Computed values

We ran optB88-vdW//rev-vdW-DF2 on hydrogen-assisted abstraction Rh(CH2CHCH2)(CO)2* + H* → Rh(CO)2* + CH3CHCH2* on Rh(111) precovered with 9.9 H per nm² (1.01 nm² cell) (remark: the same calculation in rev-vdW-DF2 missed its lab check on clean surfaces' barriers; the saddle has no imaginary mode on a rigid slab; the barrier may be too low, as DFT didn't follow the whole path; DFT didn't follow the whole path; the saddle is mainly another motion than the bond's breaking) and found that its activation barrier from the separately adsorbed reactants is 1.41 eV.
When the reaction NiCl2* + Al* → AlCl* + NiCl* on Al/Ni-terminated NiAl(110) precovered with 12.8 Al per nm² (0.94 nm² cell) is calculated with rev-vdW-DF2 (remark: this method missed its lab check on clean surfaces' barriers; it may split as it lands; the surface itself rearranges; the barrier may be too low, as DFT didn't follow the whole path; a lower minimum lies just before the saddle; DFT didn't follow the whole path; the top lies below the separated reactants or products), the activation barrier from the separately adsorbed reactants is -0.12 eV.
We ran rev-vdW-DF2 on the reaction Ir(MeCp)(cod)* + O* → Ir(cyclo[C(CH2)CHCHCHCH])(cod)* + OH* on Ir(111) precovered with 5.0 O per nm² (1.61 nm² cell, cod: 1,5-cyclooctadiene) (remark: this method missed its lab check on clean surfaces' barriers) and found that its activation barrier from the separately adsorbed reactants is 1.44 eV.
When the reaction MoH2Cp2* + O* → MoH2(cyclo[CCHCHCHCH])(Cp)* + OH* on Mo(110) is calculated with optB88-vdW//rev-vdW-DF2 (remark: the same calculation in rev-vdW-DF2 missed its lab check; an adsorbate's ring lies on the surface, and has nearly left its metal), the activation barrier from the separately adsorbed reactants is 1.55 eV.
When the conversion of Ti(CH3)Cl3* + H* to Ti(CH3)Cl2* + HCl* on the Si termination of C49-TiSi2(021) (cell axes a < c < b) is calculated with r2SCAN+rVV10//rev-vdW-DF2 (remark: the same calculation in rev-vdW-DF2 missed its lab check; an adsorbed state has a lower form, perhaps behind a barrier; only an estimate, as no saddle converged), the activation barrier from the separately adsorbed reactants is 1.06 eV.
We ran RPBE//rev-vdW-DF2 on the conversion of adsorbed SiH4 and adsorbed iodine into adsorbed SiH3 and adsorbed HI on Si/Ti-terminated Ti5Si3(0001) (remark: the program warned about an electronic state; a much lower path may exist; the path's real top is probably higher; only an estimate, as no saddle converged) and found that its activation barrier from the separately adsorbed reactants is 3.15 eV.
We ran rev-vdW-DF2 on the reaction Al(N(CH3)2)3* + Ni(tmeda)Cl2* → Al(N(CH3)2)3Cl* + Ni(tmeda)Cl* on Al-terminated Ni2Al3(10-11) (tmeda: tetramethylethylenediamine) (remark: this method missed its lab check; only an estimate, as no saddle converged) and found that its activation barrier from the separately adsorbed reactants is 4.39 eV.
When the reaction ZrCl2* + H* → ZrCl* + HCl* on Al-terminated D023-ZrAl3(110) is calculated with RPBE//rev-vdW-DF2 (remark: a lower minimum lies just before the saddle), the activation barrier from the separately adsorbed reactants is 1.75 eV.